DFT results

Within r2SCAN+rVV10, the band of the Si-O stretch of OH bonded to Si (mixed with the motion of the slab's own bonds; 4 modes per cell) at the reacting site after the step In-O-H* + HfCl4 → In-O-HfCl3* + HCl (earlier: InMe3 binds at O-H and loses Me as CH4, then H2O replaces the grafted group's Me with OH, releasing CH4 (twice)) on SiO$_2$(101) (α-cristobalite, 4.9 single silanols/nm²) (1.6 nm² supercell) (remark: such values missed their lab check in r2SCAN+rVV10; the product may have lower forms) is found to have a harmonic wavenumber (intensity-weighted mean) of 970 cm-1 and a harmonic wavenumber with D in place of H of 961 cm-1.